[rVV10] C₄H₆N₂Te₃ (P2₁/c): cell volume per atom = 16 Å³/atom
[r²SCAN+rVV10] ZrGeO4 (Pmmm) (remark: doubtful: it includes the strain energy of another functional's geometry): E_form = -2.7 eV per atom
[MACE-MPA-0 (machine-learned potential)] Sc₅Sb₄Se (Immm): incompressibility = 64 GPa
[PET-OMat-S (machine-learned potential)] In₃GaS₄Te₂ (Cm), under an applied pressure of 1.5 GPa: cell volume per atom = 29 Å³/atom